DFT results

Crystal & Space group & System & Method & Remark & Density of states N(E) averaged over approximately E$_{F}$ ± 0.4 eV [states/eV per atom] \\
\hline
In12SnBi3 & P4/mmm & neutral In vacancy (site 5 of 5), 32-atom cell & DFT-LDA & doubtful & 0.435 \\
nine-layer rhombohedral barium ruthenium trioxide & - & - & HSE & - & 0.364 \\
Y$_{5}$CuTe$_{4}$ & I4/m & - & BEEF-vdW & - & 0.597 \\
LaYCo$_{2}$ & C2 & - & r²SCAN & - & 1.120 \\
La$_{4}$SiAs$_{2}$Se & P2/m & Bi$_{\mathrm{Si}}$, sublattice concentration 1/4 & HSE12 & doubtful: the average over energy may be far from the value at the Fermi level itself, and can even change the other way & 0.138 \\
La5YSb6 & C2/m & - & GGA-PBEsol & - & 0.209 \\
Mg$_{3}$Au$_{2}$Zn$_{2}$ & Cmmm & H$_{\mathrm{i}}$[0], 28-atom supercell & MS1 & doubtful & 0.247 \\
HfTi$_{2}$C$_{2}$N & I4mm & H$_{\mathrm{i}}$[0], 30-atom supercell & GGA-PBEsol & - & 0.269 \\